Within DFT-PBEsol, tetragonal CaPb$_{2}$Zr$_{3}$O$_{9}$ (P4mm, No. 99) (-1% (001) biaxial strain) is found to have an ε$_{zz}$ (z normal to the (001) plane) of 1.316 %.